Simulation summary

Ti3CoS6 (space group R-3), (11-20) surface, 8.6 Å film by r2SCAN (remark: doubtful) → surface energy 0.5 J/m²